Simulation summary

Compound; Symmetry; Case; Theory; Remark; Vacuum work function [eV]
MoAl; P4/nmm; (100) surface, 8.0 Å film; PBEsol; -; 4.18
Al₄NiCo₂Rh; R3̄m; (101̄0) facet, 3.5 Å thick; HSE06; doubtful; 4.16
InNiRuZr; F4̄3m; (110) facet, 6.7 Å thick; r2SCAN; -; 4.24
AlPt₅; Cmmm; (010) facet, 17.5 Å thick; LDA; -; 5.78